LaY4Se5 [R-3m] was studied in r²SCAN (remark: metallic, and in good metals electrons carry most of the heat), where its Pugh's ductility index (B/G) equals 2.33, its speed of sound (longitudinal) equals 4.63 km s⁻¹, its shear-wave speed cs equals 2.42 km s⁻¹, its Debye velocity equals 2.71 km s⁻¹, its Debye temperature (ΘD) equals 277 K and its κph,min equals 0.62 W/(m·K). Within r²SCAN, BaAlH5 [Pna21] is found to have a Pugh's ductility index (B/G) of 1.57, a speed of sound (longitudinal) of 4.63 km s⁻¹, a shear-wave speed cs of 2.72 km s⁻¹, a Debye velocity of 3.01 km s⁻¹, a Debye temperature (ΘD) of 395 K and a κph,min of 1.1 W/(m·K). KGaSe2 [No. 15] was studied in r2SCAN+rVV10, where its Pugh's ductility index (B/G) equals 2.27, its speed of sound (longitudinal) equals 3.47 km s⁻¹, its shear-wave speed cs equals 1.83 km s⁻¹, its Debye velocity equals 2.05 km s⁻¹, its Debye temperature (ΘD) equals 201 K and its κph,min equals 0.43 W/(m·K). Fe3Ir13 [No. 38] was studied in r²SCAN (remark: metallic, and in good metals electrons carry most of the heat), where its Pugh's ductility index (B/G) equals 1.75, its speed of sound (longitudinal) equals 5.32 km s⁻¹, its shear-wave speed cs equals 3.03 km s⁻¹, its Debye velocity equals 3.37 km s⁻¹, its Debye temperature (ΘD) equals 417 K and its κph,min equals 1.1 W/(m·K). Within r²SCAN, Cu3TaTeS3 [No. 160] is found to have a Pugh's ductility index (B/G) of 1.54, a speed of sound (longitudinal) of 3.74 km s⁻¹, a shear-wave speed cs of 2.20 km s⁻¹, a Debye velocity of 2.44 km s⁻¹, a Debye temperature (ΘD) of 259 K and a κph,min of 0.58 W/(m·K). Within r2SCAN+rVV10, BaGdCl5 [C2/c] is found to have a Pugh's ductility index (B/G) of 2.43, a speed of sound (longitudinal) of 3.98 km s⁻¹, a shear-wave speed cs of 2.05 km s⁻¹, a Debye velocity of 2.30 km s⁻¹, a Debye temperature (ΘD) of 232 K and a κph,min of 0.52 W/(m·K). Within r2SCAN+rVV10, C36H36N2Si2 [No. 2] is found to have a Pugh's ductility index (B/G) of 3.20, a speed of sound (longitudinal) of 3.69 km s⁻¹, a shear-wave speed cs of 1.73 km s⁻¹, a Debye velocity of 1.95 km s⁻¹, a Debye temperature (ΘD) of 271 K and a κph,min of 0.87 W/(m·K). Within r²SCAN, NiPt3 [No. 44] (remark: metallic, and in good metals electrons carry most of the heat) is found to have a Pugh's ductility index (B/G) of 3.26, a speed of sound (longitudinal) of 4.25 km s⁻¹, a shear-wave speed cs of 1.98 km s⁻¹, a Debye velocity of 2.23 km s⁻¹, a Debye temperature (ΘD) of 273 K and a κph,min of 0.77 W/(m·K). Within r2SCAN+rVV10, C6H12MgO14P2 [P-1] is found to have a Pugh's ductility index (B/G) of 1.59, a speed of sound (longitudinal) of 4.99 km s⁻¹, a shear-wave speed cs of 2.92 km s⁻¹, a Debye velocity of 3.24 km s⁻¹, a Debye temperature (ΘD) of 464 K and a κph,min of 1.4 W/(m·K). Within r²SCAN, Sr16Ru15O48 [No. 2] (remark: metallic, and in good metals electrons carry most of the heat) is found to have a Pugh's ductility index (B/G) of 2.17, a speed of sound (longitudinal) of 6.58 km s⁻¹, a shear-wave speed cs of 3.51 km s⁻¹, a Debye velocity of 3.93 km s⁻¹, a Debye temperature (ΘD) of 507 K and a κph,min of 1.4 W/(m·K). Rh2PtZn3 [No. 164] was studied in r²SCAN (remark: metallic, and in good metals electrons carry most of the heat), where its Pugh's ductility index (B/G) equals 2.40, its speed of sound (longitudinal) equals 5.02 km s⁻¹, its shear-wave speed cs equals 2.60 km s⁻¹, its Debye velocity equals 2.91 km s⁻¹, its Debye temperature (ΘD) equals 364 K and its κph,min equals 1.0 W/(m·K). Within r²SCAN, Y3Fe7B2 [No. 166] (remark: metallic, and in good metals electrons carry most of the heat) is found to have a Pugh's ductility index (B/G) of 1.56, a speed of sound (longitudinal) of 5.75 km s⁻¹, a shear-wave speed cs of 3.38 km s⁻¹, a Debye velocity of 3.75 km s⁻¹, a Debye temperature (ΘD) of 461 K and a κph,min of 1.2 W/(m·K). Within r²SCAN, Ca2B8O13(OH)2 [P-1] is found to have a Pugh's ductility index (B/G) of 1.71, a speed of sound (longitudinal) of 6.52 km s⁻¹, a shear-wave speed cs of 3.74 km s⁻¹, a Debye velocity of 4.16 km s⁻¹, a Debye temperature (ΘD) of 579 K and a κph,min of 1.7 W/(m·K). Within r²SCAN, PdAu6In2 [No. 12] (remark: metallic, and in good metals electrons carry most of the heat) is found to have a Pugh's ductility index (B/G) of 6.11, a speed of sound (longitudinal) of 3.24 km s⁻¹, a shear-wave speed cs of 1.19 km s⁻¹, a Debye velocity of 1.35 km s⁻¹, a Debye temperature (ΘD) of 153 K and a κph,min of 0.46 W/(m·K). Within r²SCAN, SmAsS [Pnma] (remark: metallic, and in good metals electrons carry most of the heat) is found to have a Pugh's ductility index (B/G) of 1.50, a speed of sound (longitudinal) of 5.00 km s⁻¹, a shear-wave speed cs of 2.97 km s⁻¹, a Debye velocity of 3.29 km s⁻¹, a Debye temperature (ΘD) of 350 K and a κph,min of 0.78 W/(m·K). Within r2SCAN+rVV10, Mn2Te2Se [R-3m] (remark: metallic, and in good metals electrons carry most of the heat) is found to have a Pugh's ductility index (B/G) of 2.32, a speed of sound (longitudinal) of 3.01 km s⁻¹, a shear-wave speed cs of 1.58 km s⁻¹, a Debye velocity of 1.76 km s⁻¹, a Debye temperature (ΘD) of 181 K and a κph,min of 0.41 W/(m·K). Within r²SCAN, YFeNiSi2 [No. 119] (remark: metallic, and in good metals electrons carry most of the heat) is found to have a Pugh's ductility index (B/G) of 1.58, a speed of sound (longitudinal) of 6.44 km s⁻¹, a shear-wave speed cs of 3.77 km s⁻¹, a Debye velocity of 4.18 km s⁻¹, a Debye temperature (ΘD) of 504 K and a κph,min of 1.3 W/(m·K). La3Mg4Ir4 [No. 71] was studied in r²SCAN (remark: metallic, and in good metals electrons carry most of the heat), where its Pugh's ductility index (B/G) equals 3.14, its speed of sound (longitudinal) equals 3.74 km s⁻¹, its shear-wave speed cs equals 1.77 km s⁻¹, its Debye velocity equals 1.99 km s⁻¹, its Debye temperature (ΘD) equals 213 K and its κph,min equals 0.52 W/(m·K). zinc telluride (ZnTe) [No. 181] was studied in r2SCAN+rVV10, where its Pugh's ductility index (B/G) equals 1.83, its speed of sound (longitudinal) equals 3.97 km s⁻¹, its shear-wave speed cs equals 2.23 km s⁻¹, its Debye velocity equals 2.48 km s⁻¹, its Debye temperature (ΘD) equals 251 K and its κph,min equals 0.54 W/(m·K). Measurements on ZnTe (F-43m) find a longitudinal speed of sound of 3.8 km/s (298 K). Measurements on ZnTe (zinc blende, F-43m) find a Debye temperature of 215 K (effective value from Lamb-Mössbauer factor, 67Zn Mössbauer recoil-free fraction). DyIrIn [No. 189] was studied in r²SCAN (remark: metallic, and in good metals electrons carry most of the heat), where its Pugh's ductility index (B/G) equals 3.21, its speed of sound (longitudinal) equals 3.74 km s⁻¹, its shear-wave speed cs equals 1.75 km s⁻¹, its Debye velocity equals 1.97 km s⁻¹, its Debye temperature (ΘD) equals 213 K and its κph,min equals 0.53 W/(m·K). Within r²SCAN, Sr3Co2Sn7 [Cmmm] (remark: metallic, and in good metals electrons carry most of the heat) is found to have a Pugh's ductility index (B/G) of 2.04, a speed of sound (longitudinal) of 3.74 km s⁻¹, a shear-wave speed cs of 2.04 km s⁻¹, a Debye velocity of 2.27 km s⁻¹, a Debye temperature (ΘD) of 229 K and a κph,min of 0.50 W/(m·K). HfNiPd2 [No. 123] was studied in r²SCAN (remark: metallic, and in good metals electrons carry most of the heat), where its Pugh's ductility index (B/G) equals 2.15, its speed of sound (longitudinal) equals 5.01 km s⁻¹, its shear-wave speed cs equals 2.68 km s⁻¹, its Debye velocity equals 3.00 km s⁻¹, its Debye temperature (ΘD) equals 364 K and its κph,min equals 0.96 W/(m·K). BaRhCuSb2 [No. 129] was studied in r²SCAN (remark: metallic, and in good metals electrons carry most of the heat), where its Pugh's ductility index (B/G) equals 2.23, its speed of sound (longitudinal) equals 4.01 km s⁻¹, its shear-wave speed cs equals 2.12 km s⁻¹, its Debye velocity equals 2.37 km s⁻¹, its Debye temperature (ΘD) equals 247 K and its κph,min equals 0.56 W/(m·K). silver hexathiohypodiphosphate (Ag2PS3) [No. 19] was studied in r²SCAN, where its Pugh's ductility index (B/G) equals 2.46, its speed of sound (longitudinal) equals 3.42 km s⁻¹, its shear-wave speed cs equals 1.76 km s⁻¹, its Debye velocity equals 1.97 km s⁻¹, its Debye temperature (ΘD) equals 214 K and its κph,min equals 0.51 W/(m·K).